DFT results

formula & space group & case & functional & remark & result \\
\hline
PtPd3Ni4 & #139 & (100) surface plane, 5.7 Å thick film & r2SCAN+rVV10 & - & work function 4.81 eV \\
HfTiN2 & P-3m1 & Ta substituting for Hf (site 2 of 2), 11.1% Ta & DFT-PBEsol & - & density of states N(E) averaged over approximately E_F ± 0.4 eV 0.367 states/eV per atom \\
L10 AuCu & P4/mmm & Ge substituting for Au, 1 in 16 & DFT-r2SCAN & - & a-axis lattice constant 2.890 Å; c-axis length 3.469 Å; ⟨d⟩ from the doped site to its 12 NNs 2.716 Å; ΔV_atom/V_atom -0.237 % \\
CoNi7Ge4 & #6 & neutral Ni vacancy (VNi) (site 5 of 7), supercell size: 24 atoms, reference: pure elements & DFT-HSE06 & doubtful: it includes the strain energy of another functional's geometry & formation enthalpy 0.79 eV \\
Mg8Pt2Bi3 & #65 & (110) surface plane, 15.3 Å thick film & DFT-r2SCAN & - & density of states N(E) averaged over approximately E_F ± 0.2 eV 0.346 states/eV per atom \\
Ge2SiC & #6 & In on the Si site (InSi) (next to 3 C), substitution level 1/6 & r2SCAN+rVV10 & doubtful: it includes the strain energy of another functional's geometry & energy of substitution 0.42 eV \\
CsK4CuO2Se & P4/mmm & As substituting for O, 1 in 8 & SevenNet-l3i5 (machine-learned potential) & - & energy of substitution 3.99 eV \\
Y2CS & #194 & (11-20) surface plane, 5.5 Å thick film & DFT-PBEsol & - & valence band maximum below the vacuum level 3.22 eV \\
Cd2HgC3N6 & C2/m & - & DFT-PBEsol & - & average electron effective mass 0.79 mₑ \\
β-NaFeO2-type MgSnN2 & - & - & DFT-r2SCAN & - & average electron effective mass 0.18 mₑ \\
RhPdBi4 & #123 & (101) surface plane, 7.7 Å thick film & DFT-HSE06 & - & density of states N(E) averaged over approximately E_F ± 0.2 eV 0.421 states/eV per atom \\
Nb3WS8 & Cm & Ta substituting for Nb (site 2 of 3), 1 in 9 & r2SCAN+rVV10 & - & density of states N(E) averaged over approximately E_F ± 0.4 eV 0.538 states/eV per atom \\